Computed values

compound, space group, case, method, remark, initial-state O 1s core-level shift ΔEB with respect to the perfect crystal for the atom at 2.0 Å from the defect centre [eV], initial-state O 1s core-level shift ΔEB with respect to the perfect crystal for the atom at 2.1 Å from the defect centre [eV], initial-state O 1s core-level shift ΔEB with respect to the perfect crystal for the atom at 2.7 Å from the defect centre [eV], initial-state O 1s core-level shift ΔEB with respect to the perfect crystal for the atom at 2.8 Å from the defect centre [eV], initial-state O 1s core-level shift ΔEB with respect to the perfect crystal for the atom at 2.9 Å from the defect centre [eV], initial-state O 1s core-level shift ΔEB with respect to the perfect crystal for the atom at 3.0 Å from the defect centre [eV]
monoclinic HfO2, P2_1/c, "fluorine–tin defect pair (F_i–Sn_Hf), charge -3", DFT (r2SCAN), such values missed their lab check, -1.20, -1.02, -0.68, -0.94, -0.67, -0.59